DFT results

Within r²SCAN, a Cd-on-Y substitution in Al3YN4 (space group Cm) (ordered phase of the alloy) (remark: the spin is unsure; this charge state isn't settled) is found to have an on-site magnetic moment of Cd in the +2 charge state, integrated over the PAW sphere of 0.03 μB and an on-site magnetic moment of Cd in the 0 charge state, integrated over the PAW sphere of 0.04 μB.